DFT results

formula; space group; system; functional; result
(100)-oriented NaMg2InSe4 surface; I-42m; d_slab = 12.5 Å; DFT-HSE06; E_vac − E_CBM 4.02 eV
(110)-oriented Cd2SnO4 surface; Pbam; d_slab = 9.7 Å; HISS; computed Eg^dir 2.130 eV
(100)-oriented SrAg3Ga surface; I4mm; d_slab = 7.0 Å; DFT-r2SCAN; vacuum work function 3.76 eV
TiMo3S6Se2; Pm; -; r²SCAN+rVV10; density of states N(E) averaged over approximately EF ± 0.4 eV 0.297 states/eV per atom